DFT results

At the r2SCAN with HSE06 band edges level, the MoN/AlGaN₂(000-1) contact (remark: this method failed its lab check) shows an electron barrier of 2.60 eV and a hole barrier of 1.58 eV.
At the r2SCAN with HSE06 band edges level, the GdSi₂/β-Ga₂O₃(001) contact (remark: this method failed its lab check; 4f levels left out) shows an electron barrier of -0.02 eV and a hole barrier of 4.21 eV.
At the r2SCAN with HSE06 band edges level, the V₃Pd/InP(110) contact (remark: this method failed its lab check) shows an electron barrier of 0.32 eV and a hole barrier of 1.02 eV.
According to HSE06, CoSi₂(001) contact to Si(001) with a seven-fold interface and germanium substituted for silicon there (1.69×10¹⁴ cm⁻²) (remark: an idealized interface; the same calculation in r2SCAN failed its lab check) has an electron barrier of 0.68 eV and a hole barrier of 0.47 eV.
According to r2SCAN with HSE06 band edges, the LaTe/InAlAs₂(001) contact (remark: this method failed its lab check) has an electron barrier of 0.08 eV and a hole barrier of 1.28 eV.
At the r2SCAN with HSE06 band edges level, the Zr₅Si₃/GaP(001) contact (remark: this method failed a lab check: a barrier's change between two contacts on one III–V crystal; this method failed a lab check: a barrier's change between two nitrides or other such compounds on Si or Ge) shows an electron barrier of 1.12 eV and a hole barrier of 1.12 eV.
According to r2SCAN with HSE06 band edges, the PdGa₅/AlN(10-10) contact (remark: this method failed its lab check) has an electron barrier of 2.81 eV and a hole barrier of 2.80 eV.
According to r2SCAN+rVV10 with HSE06 band edges, Pt(001)/Sc₂Si₂O₇(110) has an electron barrier of 2.61 eV.
At the r2SCAN+rVV10 with HSE06 band edges level, hexagonal LaGa₂(0001) on top of monoclinic HfZrO₄(001) [ferroelectric hafnia (100)] (remark: this method failed a lab check: a barrier's change between two metals on one substrate) shows an electron barrier of 1.04 eV and a hole barrier of 4.68 eV.
According to r2SCAN+rVV10 with HSE06 band edges, tetragonal NbP(001) on top of tetragonal Ba₂ZnN₂(001) (remark: this method failed a lab check: a barrier's change between two metals on one substrate) has an electron barrier of 0.12 eV and a hole barrier of 1.07 eV.
According to r2SCAN+rVV10 with HSE06 band edges, cubic Ir(111) on top of trigonal SrMg₂Bi₂(0001) (remark: this method failed a lab check: a barrier's change between two metals on one substrate) has an electron barrier of 0.14 eV.
At the r2SCAN with HSE06 band edges level, the PtGa₂/ZnTe(001) contact (remark: this method failed a lab check: a barrier's change between two contacts on one III–V crystal; this method failed a lab check: a barrier's change between two nitrides or other such compounds on Si or Ge) shows an electron barrier of 1.28 eV and a hole barrier of 0.68 eV.
According to r2SCAN+rVV10 with HSE06 band edges, I4/mmm MoSi2(110) on P-3m1 BaMg2As2(0001) (remark: this method failed a lab check: a barrier's change between two metals on one substrate) has an electron barrier of 0.28 eV and a hole barrier of 1.29 eV.
At the r2SCAN with HSE06 band edges level, ScNi2 on BAs(001) (remark: this method failed its lab check) shows an electron barrier of 1.06 eV and a hole barrier of 0.70 eV.
At the r2SCAN with HSE06 band edges level, LaS on c-BN(110) (remark: this method failed its lab check) shows an electron barrier of 1.48 eV and a hole barrier of 4.30 eV.
According to r2SCAN+rVV10 with HSE06 band edges, Au(001)/quartz-type SiO₂(0001) has an electron barrier of 2.87 eV. Experimentally, Au on SiO2 (amorphous) has a Schottky barrier for electrons of 4.1 eV (film, relative to Al barrier set at 3.2 eV, MOS flat-band voltage).
According to r2SCAN+rVV10 with HSE06 band edges, orthorhombic Pt₃Ge₂(100) on top of rhombohedral BaGeF₆(10-10) (remark: this method failed a lab check: a barrier's change between two metals on one substrate) has an electron barrier of 2.55 eV and a hole barrier of 6.00 eV.
At the r2SCAN with HSE06 band edges level, the Nb₃Ga/AlGaAs₂(110) contact (remark: this method failed its lab check) shows an electron barrier of 0.55 eV and a hole barrier of 1.19 eV.
At the r2SCAN+rVV10 with HSE06 band edges level, Ag(001)/ZnO(10−10) shows an electron barrier of 0.28 eV. As measured, Ag on ZnO has a Schottky barrier for electrons of 0.99 eV ((000-1) face, chemically cleaned, air-exposed, highest value, ideality factor 1.06, I-V).
At the r²SCAN level, C49-TiSi₂(131)/Si(111) interface with interstitial F (1.3×10¹⁴ cm⁻²) (remark: another sort of site lies lower; a lone dopant may differ; an idealized interface; this method failed its lab check) shows an electron barrier of 0.55 eV and a hole barrier of 0.23 eV.
According to r2SCAN with HSE06 band edges, the HfRh/CdTe(110) contact (remark: this method failed its lab check) has an electron barrier of -0.04 eV and a hole barrier of 1.28 eV.
According to r2SCAN with HSE06 band edges, the NbPtSi/3C-SiC(001) contact (remark: this method failed its lab check) has an electron barrier of 0.47 eV and a hole barrier of 1.75 eV.
According to r2SCAN+rVV10 with HSE06 band edges, antiperovskite Ti₃AlC(100) on top of tetragonal AgIn₅Se₈(001) (remark: this method failed a lab check: a barrier's change between two metals on one substrate) has an electron barrier of 0.57 eV and a hole barrier of 0.62 eV.
According to r2SCAN with HSE06 band edges, Ca5Si3 on Si(001), with segregated Te (remark: this method failed its lab check) has an electron barrier of 0.67 eV and a hole barrier of 0.45 eV.